- CH3CHI on F-precovered Mo(110) (10.7 F/nm²), surface cell area 1.12 nm²: rev-vdW-DF2 (remark: the layer rearranges into a higher form than its reference, and a lower one may exist; an adsorbed state may be short-lived; the layer has a lower arrangement that the search missed) shortest bond from adsorbate C to surface Mo 2.23 Å, shortest bond from adsorbate I to surface Mo 2.90 Å, longest C-H bond length within the adsorbate 1.12 Å, C-C bond length within the adsorbate 1.52 Å, C-I bond length within the adsorbate 2.27 Å